Formula	Theory	Remark	Energy of reaction with all species adsorbed separately [eV]
CH$_3$C(CH)CHC(CH$_3$)CH$_2$O* dissociation to CH$_3$C(C)CHC(CH$_3$)CH$_2$O* + H* at the (10$\bar{1}$1) surface of ruthenium	r2SCAN+rVV10//rev-vdW-DF2	not checked against measurements	-0.56